First-principles data

ωB97X-D3(BJ) gives the transition state of the gas-phase protolysis TiCl4 + CH3CH2OH → Ti(CH3CH2O)Cl3 + HCl (singlet path) a H-Cl distance (forming bond) of 1.48 Å and a H-Cl Mayer bond order (forming bond) of 0.60.

ωB97X-D3(BJ) predicts that an intermediate of the gas-phase protolysis GeCl(NH2)3 + NH3 → Ge(NH2)4 + HCl (singlet, whose only reacting bonds are the old H-N and the new Ge-N) has a H-Cl distance (bond that the reaction forms) of 1.90 Å and a H-Cl Mayer bond order (bond that the reaction forms) of 0.32.